Simulation summary

formula  symmetry  functional  formation energy from the elements [eV/atom]
ZnAsP  I212121  PET-OMat-S (machine-learned potential)  -0.10
La₂NiSb  #62  r2SCAN  -0.91
Sr₂Hg₂As₃  #12  r2SCAN  -0.77
Ta₂Ni₂Zn₃  #12  PBEsol  -0.13